Computed values

The (110) surface of Fe2CoNi (space group P4/mmm) (6.1 Å film) was studied in PBE, where its magnetic moment per atom equals 2.01 Bohr magnetons per atom.

Within r2SCAN+rVV10, the (001) face of FeRu (space group #227) (t_film = 3.7 Å) (remark: not the ground state) is found to have a magnetic moment per atom of 1.73 Bohr magnetons per atom.

Ta3VZr4C4N4 (space group P3m1) was studied in PBEsol (remark: doubtful), where its magnetic moment per atom equals 0.06 Bohr magnetons per atom.

The (111) face of L12 Fe3Ga (t_film = 8.3 Å) was studied in PBEsol, where its magnetic moment per atom equals 1.70 Bohr magnetons per atom.

Within PBE, the (110) face of ferrite (Fe) (t_film = 10.0 Å) is found to have a magnetic moment per atom of 2.39 Bohr magnetons per atom.

Within PBEsol, the (11-20) surface of RuCoNi (space group P3m1) (5.2 Å film) is found to have a magnetic moment per atom of 0.78 Bohr magnetons per atom.

Within LDA, RhCo (space group #59) is found to have a magnetic moment per atom of 0.83 Bohr magnetons per atom.

MoFe2B4 (space group #71) was studied in PBE, where its magnetic moment per atom equals 0.21 Bohr magnetons per atom.

Within PBE, a (110) film of CoFe (about 10 Å thick) is found to have a magnetic moment per atom of 2.24 Bohr magnetons per atom.

A (10-11) film of Ni3S2 (about 8 Å thick, with Cr for the outermost Ni) was studied in LDA, where its magnetic moment per atom equals 0.60 Bohr magnetons per atom.

orthorhombic YNiO3 was studied in RPBE, where its magnetic moment per atom equals 0.19 Bohr magnetons per atom.

Within PBEsol, the (110) face of MnAu2 (space group #139) (t_film = 11.8 Å) is found to have a magnetic moment per atom of 1.37 Bohr magnetons per atom.

When Co (hexagonal, P63/mmc) is measured, the saturation moment per atom is 1.71 μB (low temperature). Co (space group #227) was studied in PBEsol, where its magnetic moment per atom equals 1.71 Bohr magnetons per atom.

The (110) surface of VNiSi (space group F-43m) (5.8 Å film) was studied in r2SCAN (remark: doubtful), where its magnetic moment per atom equals 0.15 Bohr magnetons per atom.

Hf5TiCr2N8 (space group #139) was studied in vdW-DF2, where its magnetic moment per atom equals 0.35 Bohr magnetons per atom.

CoNiSi2 (space group #25) was studied in PBE, where its magnetic moment per atom equals 0.08 Bohr magnetons per atom.

The (110) surface of inverse Heusler Mn2CoAl (space group F-43m) (8.0 Å film) was studied in SCAN, where its magnetic moment per atom equals 1.99 Bohr magnetons per atom.

The (110) face of CsCl-type SmCd (t_film = 5.4 Å) was studied in PBEsol, where its magnetic moment per atom equals 3.13 Bohr magnetons per atom.

Within r2SCAN, a (100)-oriented film of Ni2MnGa (thickness ≈ 8 Å, indexed as {110} in the underlying tetragonal cell) is found to have a magnetic moment per atom of 1.21 Bohr magnetons per atom.

The (100) face of CaCo2P2 (space group #139) (t_film = 7.7 Å) was studied in revPBE, where its magnetic moment per atom equals 0.00 Bohr magnetons per atom.

The (111) face of L12 Ni3Fe (space group #221) (t_film = 8.1 Å) was studied in vdW-DF-C09, where its magnetic moment per atom equals 1.17 Bohr magnetons per atom.

Within r2SCAN, a (10-10)-oriented film of TiS (thickness ≈ 8 Å, Se substituted for the outermost S) is found to have a magnetic moment per atom of 0.33 Bohr magnetons per atom.

corundum V2O3 (space group #167) was studied in RPBE, where its magnetic moment per atom equals 0.45 Bohr magnetons per atom.

The (111) face of Cu3Au-type Ni3Mn (t_film = 6.1 Å) was studied in PBEsol, where its magnetic moment per atom equals 1.33 Bohr magnetons per atom.